Calculated properties

## monoclinic ScLaRu<sub>2</sub>O<sub>6</sub> (scandium lanthanum ruthenium oxide) (C2/m)
LDA results
calculated band gap: 0.00 eV

## tetragonal W<sub>2</sub>Co<sub>3</sub>Al intermetallic (P4/mmm)
PBEsol results
calculated band gap: 0.00 eV

## ScZn3AlO6 (R3m), -0.75% biaxial strain in the (11-20) plane
HSE06 results
calculated band gap: 3.87 eV

## C40 TiSi2 (P6222)
PBEsol results
calculated band gap: 0.00 eV
experimental value: TiSi2 (ε): band gap 0 eV (metallic, no gap)

## Zn8SeTe7 (Pmm2)
BEEF-vdW results
calculated band gap: 1.06 eV

## trigonal SrZrTeO<sub>6</sub> (P312), pressurized to 9 GPa
DD-r²SCANH results
calculated band gap: 6.10 eV

## tetragonal Hf<sub>5</sub>Cd<sub>4</sub>Al intermetallic (P4/mmm), (001) plane strained biaxially by +1%
r²SCAN+SOC results
calculated band gap: 0.00 eV

## hexagonal Zr<sub>2</sub>CoAs<sub>2</sub> (zirconium cobalt arsenide) (P6<sub>3</sub>/mmc)
v2-sregTM results
calculated band gap: 0.00 eV

## trigonal Nb<sub>2</sub>Ru intermetallic (P-3m1)
vdW-DF-C09 results
calculated band gap: 0.00 eV

## antifluorite Mg<sub>2</sub>C, +2% [111] uniaxial strain
vdW-DF-cx results
calculated band gap: 0.66 eV

## tetragonal RbAgHgTe<sub>2</sub> (rubidium silver mercury telluride) (I-4m2)
PBEsol results
remark: doubtful: the gap is so narrow that the bands may be crossed or inverted
calculated band gap: 0.13 eV

## Ti6AlSnC2 (Fm-3m)
HISS results
calculated band gap: 0.00 eV

## tetragonal MoFe<sub>2</sub>Pt<sub>3</sub> intermetallic (P4/mmm), (001) plane strained biaxially by -1.6%
PBEsol results
calculated band gap: 0.00 eV

## monoclinic Al<sub>4</sub>SiO<sub>8</sub> (C2/m)
HSE06 results
calculated band gap: 6.64 eV
experimental value: Al4SiO8 (mullite, Pbam): band gap 7.7 eV (single crystal, 2:1-mullite)

## Ca2Rh3Pt (R-3m), at 7.5 GPa
HSE06 results
calculated band gap: 0.00 eV

## orthorhombic Ag<sub>2</sub>HgSiSe<sub>4</sub> (Pmn2<sub>1</sub>)
HSE06 results
calculated band gap: 1.03 eV

## tetragonal Ba<sub>2</sub>AgAu<sub>4</sub>Sb<sub>3</sub> (barium silver gold antimonide) (P-4m2), +2.25% [110] uniaxial strain
HSE06 results
calculated band gap: 0.00 eV

## triclinic C<sub>6</sub>H<sub>6</sub>BIO<sub>2</sub> (P-1)
RS-DDH results
calculated band gap: 5.82 eV

## trigonal GeC (P3m1)
HSE06@PBE results
calculated band gap: 2.67 eV

## rhombohedral Ti<sub>5</sub>Al<sub>2</sub>CN<sub>2</sub> (R-3m)
HSE06 results
calculated band gap: 0.00 eV

## tetragonal Sc<sub>2</sub>CrNi<sub>9</sub> intermetallic (P4/mmm), +1.5% [001] uniaxial strain
PBEsol+DMFT results
calculated band gap: 0.00 eV

## tetragonal EuAgTeF (P4/nmm)
r²SCANh results
calculated band gap: 1.38 eV

## trigonal Ta<sub>3</sub>NbW<sub>2</sub>C<sub>3</sub> (tantalum niobium tungsten carbide) (P3m1), P3m1 ordered phase, 25% dissimilar pairs
HSE06 results
calculated band gap: 0.00 eV

## orthorhombic Cs<sub>2</sub>Te<sub>3</sub> (cesium telluride) (Cmc2<sub>1</sub>), +2% [100] uniaxial strain
HSE06@PBE results
calculated band gap: 1.08 eV